Calculated properties

At the r2SCAN level, a Hf-for-Sc substitution in ScIrAu2 (space group P4/mmm, #123) (site fraction 1/8) shows a mean density of states in a window of roughly ±0.4 eV centred on EF of 0.194 states/eV per atom.
At the PET-OMat-S (machine-learned potential) level, the (100) facet of Sr2Ga3 (space group Fdd2, #43) (7.8 Å slab) shows an E_surf of 0.52 J/m2.
At the LDA level, neutral Ni on the Ru site in RuNiCuAl3 (space group P3m1, #156) (supercell of 36 atoms) shows a mean density of states in a window of roughly ±0.4 eV centred on EF of 0.417 states/eV per atom.
According to r2SCAN, Au2Ag2SnBi (space group I4mm, #107) has a lattice constant a of 4.182 angstrom, a unit-cell parameter c of 14.59 angstrom, a D_calc of 12.20 g/cm³, an average distance from each atom to its closest neighbor of 2.847 angstrom and a shortest interatomic distance of 2.829 angstrom.
At the r2SCAN level, a Ni-for-W substitution in tetragonal tungstia (space group P4/ncc, #130) (25% Ni-doped) shows a lattice constant a of 5.142 angstrom, a unit-cell parameter c of 7.769 angstrom, a mean distance between the dopant and its 5 nearest neighbours of 1.841 angstrom and a ΔV/V (per-atom volumes) of -5.175 %.
According to PBEsol, the (010) surface of TiNbRu3Al (space group Amm2) (4.3 Å film) has an electron work function of 4.64 eV.
At the r2SCAN level, Cd8SeTe7 (space group Fmm2, #42) shows a lattice constant a of 9.199 angstrom, a length of lattice vector b of 18.40 angstrom and a unit-cell parameter c of 13.00 angstrom.
According to vdW-DF2, a Zr-for-Ca substitution in CaRh2Ge2 (space group I4/mmm, #139) (site fraction 1/5) has an energy of substitution of 1.72 eV.
At the SOGGA11 level, neutral Ge on the Sc site (next to 6 Ga and 1 Ge) in Sc4Ga3Ge (space group Pmm2, #25) (supercell size: 32 atoms, reference: pure elements) (remark: doubtful: it includes the strain energy of another functional's geometry) shows an energy of formation of 2.15 eV.
At the HISS level, the (001) facet of LaPd2Au (space group Pmma, #51) (20.5 Å slab) shows an electron work function of 3.85 eV.
At the HSE06 level, Sc3GaO (space group Pm-3m, #221) shows a mean density of states in a window of roughly ±0.4 eV centred on EF of 0.518 states/eV per atom.
According to r²SCAN+rVV10, a Mn-for-Ir substitution in Y2IrSi2 (space group C2/m, #12) (site fraction 1/6) has a mean density of states in a window of roughly ±0.4 eV centred on EF of 0.564 states/eV per atom.